Calculations on titanium monosulphide(11-22) surface (P-6m2, no. 187) with LDA yield a work function of 3.5 eV.
With the study of a defect (r²SCAN, against HSE06's band edges), we obtain for gold substituting for copper in Cu2HgS4Si (Pmn21, no. 31) a defect's formation energy in mid-gap, under the growth that favours it of 0.78 eV.
Calculations on In2SeTe2(0 1 0) surface (Cc, no. 9) with r²SCAN+rVV10 yield a semilocal electron affinity of 4.16 eV and a semilocal ionisation energy of 5.46 eV.
With r²SCAN+rVV10, we obtain for Al2GeMgN4 (I-42m, no. 121) a density of 3.91 g/cm³, an energy above competing phases of 36 meV/atom and a cohesive energy of 5.27 eV/atom.
With HSE06 with independent particles, at 1550 nm, we obtain for zincblende indium monophosphide (wavelength: 1550) a refractive index at 1550 nm, if that lies below the direct gap, on HSE06's bands of 2.94 and a birefringence at 1550 nm, if that lies below the direct gap, on HSE06's bands of 0.000.
Calculations on B6V5 (Cmmm, no. 65) with r²SCAN+rVV10 yield a shear modulus of 253 GPa and a Young's modulus of 589 GPa.
Calculations on the (102) surface of MnCoGe4 (I4/m) with r2SCAN yield a surface energy of 0.8 J/m2.
Calculations on Hf3Ge (P42/n) with r2SCAN yield a volume of 20 Å³/atom.
Calculations on the (010) surface of TiGeSi (Cmcm) with RPBE yield an adsorption energy of O by RPBE of -0.03 eV.
With r2SCAN, we obtain for In2O6W (P212121, no. 19) a density of 7.65 g/cm³, an energy above competing phases of 8 meV/atom and a cohesive energy of 5.36 eV/atom.
Calculations on LaNaO4Ti(0 0 1) surface (P4/nmm, no. 129) with the study of adsorption in HSE06+D4 (starting from r²SCAN's structures) yield an adsorption energy of OH by HSE06+D4 of 2.327 eV.
With r²SCAN+rVV10, we obtain for the (10-17) surface of LaCuO3 (R-3c) (remark: may be polar) a surface energy of 1.7 J/m2.
Calculations on ZrSnSe4 (P-3m1) with r²SCAN+rVV10 yield a density of 5.60 g/cm³, an energy above competing phases of 0 meV/atom and a cohesive energy of 4.38 eV/atom.
Calculations on a silver interstitial in As2GeSe4 (R-3m, no. 166) with a hydrogen-like model (on r²SCAN+rVV10's band mass) (remark: a hydrogen-like estimate) yield a defect's donor level, below the conduction-band bottom of 0.00 eV and a defect's deepest level, from the nearer band edge of 0.00 eV.
With RPBE, we obtain for the (100) surface of W2NiP3 (C2/m) an adsorption energy of H by RPBE of -0.62 eV.
Calculations on Ca2Hf3O8 (C2/m, no. 12) with HSE06 yield an energy of formation of -3.5 eV/atom.